According to r2SCAN, BaZn2Ge2 (I4/mmm) has a solar absorption efficiency of a flat surface of 47 %, a LSPR quality factor −ε′/ε″ (λ = 555 nm) of 0.00, a R(555 nm) of 51 %, a daylight transmittance at a film thickness of 10 nm of 20 %, a difference in reflectivity between polarization directions at a wavelength of 555 nm of 8 points and a ratio of the second-largest to the largest principal plasma energy of 1.
According to r2SCAN, CaNi<sub>4</sub>B (P6/mmm) has a solar absorption efficiency of a flat surface of 40 %, a LSPR quality factor −ε′/ε″ (λ = 250 nm) of 0.04, a R(250 nm) of 37 % and a daylight transmittance at a film thickness of 10 nm of 26 %.
According to r2SCAN, ScAl<sub>3</sub>B<sub>8</sub> (P6/mmm) has a solar absorption efficiency of a flat surface of 39 %, a LSPR quality factor −ε′/ε″ (λ = 532 nm) of 0.35, a R(532 nm) of 41 % and a daylight transmittance at a film thickness of 10 nm of 47 %.
At the r2SCAN level, AuGa (Pnma) shows a solar absorption efficiency of a flat surface of 27 %, a LSPR quality factor −ε′/ε″ (λ = 633 nm) of 0.63, a R(633 nm) of 74 %, a daylight transmittance at a film thickness of 10 nm of 13 %, a difference in reflectivity between polarization directions at a wavelength of 633 nm of 10 points and an avg. imaginary dielectric constant from band-to-band transitions (800–2500 nm) of 47.1.
According to r2SCAN, ordered Mg<sub>0.6</sub>Hg<sub>0.4</sub> (P4/mbm) has a solar absorption efficiency of a flat surface of 17 %, a LSPR quality factor −ε′/ε″ (λ = 250 nm) of 2.53, a R(250 nm) of 75 % and a daylight transmittance at a film thickness of 10 nm of 21 %.
At the r2SCAN level, Na3Hg5Sb (P63/mcm) shows a solar absorption efficiency of a flat surface of 36 %, a LSPR quality factor −ε′/ε″ (λ = 300 nm) of 0.54, a R(300 nm) of 49 %, a daylight transmittance at a film thickness of 10 nm of 27 %, a difference in reflectivity between polarization directions at a wavelength of 300 nm of 4 points and a ratio of the second-largest to the largest principal plasma energy of 0.49.
At the r2SCAN level, HfCu<sub>4</sub>Be (R3m) shows a solar absorption efficiency of a flat surface of 35 %, a LSPR quality factor −ε′/ε″ (λ = 800 nm) of 0.00, a R(800 nm) of 69 % and a daylight transmittance at a film thickness of 10 nm of 16 %.
According to r2SCAN, Sr<sub>2</sub>Tl<sub>2</sub>N (Pmmn) has a solar absorption efficiency of a flat surface of 44 %, a LSPR quality factor −ε′/ε″ (λ = 633 nm) of 0.00, a R(633 nm) of 55 % and a daylight transmittance at a film thickness of 10 nm of 26 %.
At the PBE level, Ti<sub>2</sub>FeC (I4mm) (wavelength: 450, thickness: 10) shows a solar absorption efficiency of a flat surface of 39 %, a daylight transmittance at a film thickness of 10 nm of 14 %, a width of the photon-energy interval showing hyperbolic behaviour of 0.00 eV and a difference in reflectivity between polarization directions at a wavelength of 450 nm of 10 points.
According to r2SCAN, In<sub>3</sub>NbMo<sub>2</sub>S<sub>6</sub> (P-62m) has a solar absorption efficiency of a flat surface of 51 %, a LSPR quality factor −ε′/ε″ (λ = 633 nm) of 0.00, a R(633 nm) of 31 % and a daylight transmittance at a film thickness of 10 nm of 39 %.
According to r2SCAN, Ba<sub>3</sub>Al<sub>4</sub>Ge<sub>4</sub> (Immm) has a solar absorption efficiency of a flat surface of 42 %, a LSPR quality factor −ε′/ε″ (λ = 300 nm) of 0.62, a R(300 nm) of 57 %, a daylight transmittance at a film thickness of 10 nm of 22 % and a difference in reflectivity between polarization directions at a wavelength of 300 nm of 12 points.
According to r2SCAN+rVV10, LuIrSn (P-62m) has a solar absorption efficiency of a flat surface of 51 %, a LSPR quality factor −ε′/ε″ (λ = 633 nm) of 0.00, a R(633 nm) of 35 % and a difference in reflectivity between polarization directions at a wavelength of 633 nm of 4 points.
According to r2SCAN, LiPt2Zn (Fm-3m) has a solar absorption efficiency of a flat surface of 32 %, a LSPR quality factor −ε′/ε″ (λ = 633 nm) of 0.54, a R(633 nm) of 65 %, a daylight transmittance at a film thickness of 10 nm of 23 %, a difference in reflectivity between polarization directions at a wavelength of 633 nm of 0 points and an avg. imaginary dielectric constant from band-to-band transitions (800–2500 nm) of 23.2.
According to r2SCAN+rVV10, LiSrBi2I (P4/nmm) has a solar absorption efficiency of a flat surface of 35 %, a LSPR quality factor −ε′/ε″ (λ = 633 nm) of 3.69, a R(633 nm) of 69 %, a daylight transmittance at a film thickness of 10 nm of 81 % and a difference in reflectivity between polarization directions at a wavelength of 633 nm of 70 points.
At the r2SCAN level, NaSrHg<sub>2</sub> (P4/mmm) shows a solar absorption efficiency of a flat surface of 20 %, a LSPR quality factor −ε′/ε″ (λ = 800 nm) of 4.67, a R(800 nm) of 91 %, a daylight transmittance at a film thickness of 10 nm of 63 %, a difference in reflectivity between polarization directions at a wavelength of 800 nm of 4 points and a ratio of the second-largest to the largest principal plasma energy of 0.93.
At the r2SCAN level, TlNi<sub>2</sub>Se<sub>2</sub> (I4/mmm) shows a solar absorption efficiency of a flat surface of 58 % and a daylight transmittance at a film thickness of 200 nm of 0.0 %.
According to r2SCAN+rVV10, ScTiNCl<sub>2</sub> (P3m1) has a solar absorption efficiency of a flat surface of 56 %, a LSPR quality factor −ε′/ε″ (λ = 633 nm) of 0.00 and a R(633 nm) of 33 %.
At the r2SCAN level, Sc<sub>2</sub>GeSi<sub>2</sub> (Pmmn) shows a solar absorption efficiency of a flat surface of 42 %, a LSPR quality factor −ε′/ε″ (λ = 633 nm) of 0.00, a R(633 nm) of 51 %, a daylight transmittance at a film thickness of 10 nm of 24 %, a difference in reflectivity between polarization directions at a wavelength of 633 nm of 11 points and an avg. imaginary dielectric constant from band-to-band transitions (800–2500 nm) of 36.5.
According to r2SCAN, Chevrel-phase YMo<sub>6</sub>S<sub>8</sub> (R-3) has a solar absorption efficiency of a flat surface of 60 %, a LSPR quality factor −ε′/ε″ (λ = 633 nm) of 0.00, a R(633 nm) of 46 %, a daylight transmittance at a film thickness of 10 nm of 25 %, a difference in reflectivity between polarization directions at a wavelength of 633 nm of 5 points and a ratio of the second-largest to the largest principal plasma energy of 0.47.
According to r2SCAN, NaCu<sub>4</sub>Sb<sub>2</sub> (R-3m) has a solar absorption efficiency of a flat surface of 51 %, a LSPR quality factor −ε′/ε″ (λ = 555 nm) of 0.00, a R(555 nm) of 45 %, a daylight transmittance at a film thickness of 10 nm of 31 %, a difference in reflectivity between polarization directions at a wavelength of 555 nm of 2 points and a ratio of the second-largest to the largest principal plasma energy of 1.
According to r2SCAN, Mg2In (Pnma) has a solar absorption efficiency of a flat surface of 15 %, a LSPR quality factor −ε′/ε″ (λ = 250 nm) of 4.85, a R(250 nm) of 86 %, a daylight transmittance at a film thickness of 10 nm of 17 % and a difference in reflectivity between polarization directions at a wavelength of 250 nm of 1 points.
At the r2SCAN level, SrPdAl<sub>2</sub> (Cmcm) shows a solar absorption efficiency of a flat surface of 40 %, a LSPR quality factor −ε′/ε″ (λ = 532 nm) of 0.11, a R(532 nm) of 41 %, a daylight transmittance at a film thickness of 10 nm of 46 % and a difference in reflectivity between polarization directions at a wavelength of 532 nm of 7 points.
According to r2SCAN+rVV10, SnTaS<sub>2</sub> (P6<sub>3</sub>/mmc) has a solar absorption efficiency of a flat surface of 48 %, a LSPR quality factor −ε′/ε″ (λ = 633 nm) of 0.24, a R(633 nm) of 51 %, a daylight transmittance at a film thickness of 10 nm of 49 %, a difference in reflectivity between polarization directions at a wavelength of 633 nm of 21 points and a ratio of the second-largest to the largest principal plasma energy of 1.
According to r2SCAN, BaCd5Zn2 (Immm) has a solar absorption efficiency of a flat surface of 30 %, a LSPR quality factor −ε′/ε″ (λ = 532 nm) of 0.69, a R(532 nm) of 66 %, a daylight transmittance at a film thickness of 10 nm of 25 % and a difference in reflectivity between polarization directions at a wavelength of 532 nm of 12 points.
According to r2SCAN+rVV10, Pd<sub>2</sub>Te<sub>4</sub>Se<sub>3</sub> (R3) has a solar absorption efficiency of a flat surface of 22 %, a LSPR quality factor −ε′/ε″ (λ = 633 nm) of 1.09, a R(633 nm) of 78 %, a daylight transmittance at a film thickness of 10 nm of 20 %, a difference in reflectivity between polarization directions at a wavelength of 633 nm of 3 points and an avg. imaginary dielectric constant from band-to-band transitions (800–2500 nm) of 82.1.
At the r2SCAN level, YGa<sub>3</sub> (Pm-3m) shows a solar absorption efficiency of a flat surface of 28 %, a LSPR quality factor −ε′/ε″ (λ = 532 nm) of 0.73, a R(532 nm) of 73 % and a daylight transmittance at a film thickness of 10 nm of 12 %.
According to r2SCAN, rhodium monotelluride (P6<sub>3</sub>/mmc) has a solar absorption efficiency of a flat surface of 35 %, a LSPR quality factor −ε′/ε″ (λ = 633 nm) of 0.47, a R(633 nm) of 62 % and a visible light transmittance of a 10 nm thick film of 35 %.
At the r2SCAN level, ZrPtGa (F-43m) shows a solar absorption efficiency of a flat surface of 57 %, a LSPR quality factor −ε′/ε″ (λ = 633 nm) of 0.00, a R(633 nm) of 39 % and a daylight transmittance at a film thickness of 10 nm of 30 %.
According to r2SCAN, Mg2Ir5CuB2 (#127) has a solar absorption efficiency of a flat surface of 41 %, a LSPR quality factor −ε′/ε″ (λ = 300 nm) of 0.00, a R(300 nm) of 44 %, a daylight transmittance at a film thickness of 10 nm of 32 %, a difference in reflectivity between polarization directions at a wavelength of 300 nm of 2 points and a ratio of the second-largest to the largest principal plasma energy of 0.38.
According to r2SCAN, NbPd3In2 (P4/mmm) has a solar absorption efficiency of a flat surface of 37 %, a LSPR quality factor −ε′/ε″ (λ = 633 nm) of 0.05, a R(633 nm) of 45 %, a daylight transmittance at a film thickness of 10 nm of 29 %, a difference in reflectivity between polarization directions at a wavelength of 633 nm of 5 points and a ratio of the second-largest to the largest principal plasma energy of 1.
According to r2SCAN+rVV10, SbTe2 (P-3m1) has a solar absorption efficiency of a flat surface of 42 %, a LSPR quality factor −ε′/ε″ (λ = 633 nm) of 0.00, a R(633 nm) of 44 %, a daylight transmittance at a film thickness of 10 nm of 15 %, a difference in reflectivity between polarization directions at a wavelength of 633 nm of 4 points and an avg. imaginary dielectric constant from band-to-band transitions (800–2500 nm) of 27.6.
At the r2SCAN level, BaCd3Ge2 (P6/mmm) shows a solar absorption efficiency of a flat surface of 36 %, a LSPR quality factor −ε′/ε″ (λ = 633 nm) of 0.43, a R(633 nm) of 60 % and a daylight transmittance at a film thickness of 10 nm of 24 %.